Calculated properties

Within r²SCAN, BaAlBSnO6 (#146) (remark: doubtful: the cell and its end members may not have kept one structure) is found to have a ΔH_mix relative to BaB2SnO6 (R-3) and BaAl2SnO6 (R-3) of 154.2 meV per atom.